First-principles data

Within PBE0-D3(BJ)/SMD//B3LYP-D4, the aqueous cleavage of the Si-Si bond of SiH2(OH)-SiH3 (a cluster model of silicon) by F⁻ with NH4⁺ (3 further explicit waters, etchant at 1 mol/L, its parts already together, associative path) (remark: this method missed its lab check; the change with temperature is unreliable) is found to have a log10(k_Eyring/s⁻¹) per bond at 80 °C with 1 mol/L pre-associated etchant of 2.6. the wet-etch step cleaving the Si-H bond of SiH2(GeH3)-H (SiGe cluster model) with F⁻ and NH4⁺ in water (3 further explicit waters, etchant at 1 mol/L, its parts already together, associative path) was studied in ωB97M-V/C-PCM//B3LYP-D4 (remark: this method missed its lab check; the change with temperature is unreliable), where its log10(k_Eyring/s⁻¹) per bond at 80 °C with 1 mol/L pre-associated etchant equals -2.6. Within LC-ωPBE-D3(BJ)/SMD//B3LYP-D4, GeH2(OH)-GeH3 as a germanium cluster model, Ge-Ge bond oxidized by H2O2(aq) with HCl(aq) (3 further explicit waters, etchant at 1 mol/L, its parts already together, multistep oxidation) (remark: this method missed its lab check; the change with temperature is unreliable; ωB97M-V's barriers for Ge and SiGe are far above those from measured etch rates) is found to have a log10(k_Eyring/s⁻¹) per bond at 80 °C with 1 mol/L pre-associated etchant of -9.0. the Si–N bond-breaking reaction of Si(OH)2F-NHSiH3 (a cluster representing silicon nitride) with HF and H3PO4 in water (3 further explicit waters, etchant at 1 mol/L, its parts already together, associative path) was studied in r2SCAN-D4/SMD//B3LYP-D4 (remark: this method missed its lab check; the change with temperature is unreliable; ωB97M-V's Si-N barriers are far below those from measured etch rates), where its log10(k_Eyring/s⁻¹) per bond at 80 °C with 1 mol/L pre-associated etchant equals 5.0 and its log10(k_Eyring/s⁻¹) per bond at 160 °C with 1 mol/L pre-associated etchant equals 4.3. Within LC-ωPBE-D3(BJ)/SMD//B3LYP-D4, the acid hydrolysis of the Si–Si bond in the silicon cluster model SiH2(OH)-SiH3 by H3O⁺ in aqueous solution (3 further explicit waters, etchant at 1 mol/L, direct path with no adduct) (remark: this method missed its lab check; the change with temperature is unreliable; probably too high, as the hydronium must stay beside the bond) is found to have a decadic logarithm of the Eyring–Polanyi rate per bond in s⁻¹ at 80 °C with etchant at 1 mol dm⁻³ of -13.7 and a decadic logarithm of the Eyring–Polanyi rate per bond in s⁻¹ at 160 °C with etchant at 1 mol dm⁻³ of -10.6. Within ωB97M-V/C-PCM//B3LYP-D4, the aqueous cleavage of the Ga-O bond of GaF2(H2O)-OGa(OH)2(H2O) (a cluster model of Ga2O3) by H3PO4 (3 further explicit waters, etchant at 1 mol/L, a path on which the metal first binds the new group) (remark: this method missed its lab check; the change with temperature is unreliable; the metal has fewer neighbors than in many solids, so may react far more easily than its film; the metal may hold too few waters; ωB97M-V's barriers on metals are below measured ones; forms with a further bridge, which can be much lower, were left out) is found to have a decadic logarithm of the Eyring–Polanyi rate per bond in s⁻¹ at 80 °C with etchant at 1 mol dm⁻³ of 7.9 and a decadic logarithm of the Eyring–Polanyi rate per bond in s⁻¹ at 160 °C with etchant at 1 mol dm⁻³ of 8.7. Within PBE0-D3(BJ)/SMD//B3LYP-D4, hydrolytic cleavage of the germanium–oxygen bond of the SiGe model compound GeH(SiH3)2-OH by H3O⁺ in aqueous acid (3 further explicit waters, etchant at 1 mol/L, associative path) (remark: this method missed its lab check; the change with temperature is unreliable) is found to have a decadic logarithm of the Eyring–Polanyi rate per bond in s⁻¹ at 80 °C with etchant at 1 mol dm⁻³ of 7.4 and a decadic logarithm of the Eyring–Polanyi rate per bond in s⁻¹ at 160 °C with etchant at 1 mol dm⁻³ of 6.9. Within LC-ωPBE-D3(BJ)/SMD//B3LYP-D4, the aqueous cleavage of the Si-O bond of Si(CF3)(OH)2-OSiH3 (a cluster model of a low-k film or a silane's monolayer) by HF (3 further explicit waters, etchant at 1 mol/L, associative path) (remark: this method missed its lab check; the change with temperature is unreliable) is found to have a decadic logarithm of the Eyring–Polanyi rate per bond in s⁻¹ at 80 °C with etchant at 1 mol dm⁻³ of 6.4. Within LC-ωPBE-D3(BJ)/SMD//B3LYP-D4, the oxidation of the Si–Ge bond in the SiGe cluster model SiH2(GeH3)-GeH3 by Br2 in aqueous solution (3 further explicit waters, etchant at 1 mol/L, one-step oxidation) (remark: this method missed its lab check; the change with temperature is unreliable; ωB97M-V's barriers for Ge and SiGe are far above those from measured etch rates) is found to have a decadic logarithm of the Eyring–Polanyi rate per bond in s⁻¹ at 80 °C with etchant at 1 mol dm⁻³ of -5.8. Within PBE0-D3(BJ)/SMD//B3LYP-D4, hydrolytic cleavage of the scandium–nitrogen bond of the ScN model compound Sc(OH)F(H2O)-NHSc(OH)2(H2O) by H3O⁺ in aqueous acid (3 further explicit waters, etchant at 1 mol/L, hydrolysis) (remark: this method missed its lab check; the change with temperature is unreliable; the metal has fewer neighbors than in many solids, so may react far more easily than its film; the metal may hold too few waters; ωB97M-V's barriers on metals are below measured ones; forms with a further bridge, which can be much lower, were left out) is found to have a decadic logarithm of the Eyring–Polanyi rate per bond in s⁻¹ at 80 °C with etchant at 1 mol dm⁻³ of 5.3 and a decadic logarithm of the Eyring–Polanyi rate per bond in s⁻¹ at 160 °C with etchant at 1 mol dm⁻³ of 6.5. Within r2SCAN-D4/SMD//B3LYP-D4, the aqueous cleavage of the Si-O bond of Si(OH)3-OHf(OH)3 (a cluster model of a silicate of Hf) by HF2⁻ (3 further explicit waters, etchant at 1 mol/L, associative path) (remark: this method missed its lab check; the metal has fewer neighbors than in many solids, so may react far more easily than its film; the metal may hold too few waters; forms with a further bridge, which can be much lower, were left out) is found to have a decadic logarithm of the Eyring–Polanyi rate per bond in s⁻¹ at 25 °C with etchant at 1 mol dm⁻³ of 2.1. Within ωB97M-V/C-PCM//B3LYP-D4, the aqueous cleavage of the Sn-O bond of Sn(OH)2F-OSn(OH)3 (a cluster model of SnO2) by HF2⁻ (3 further explicit waters, etchant at 1 mol/L, a path on which the metal first binds the new group) (remark: this method missed its lab check; the change with temperature is unreliable; the metal has fewer neighbors than in many solids, so may react far more easily than its film; the metal may hold too few waters; ωB97M-V's barriers on metals are below measured ones; forms with a further bridge, which can be much lower, were left out) is found to have a decadic logarithm of the Eyring–Polanyi rate per bond in s⁻¹ at 80 °C with etchant at 1 mol dm⁻³ of 1.5.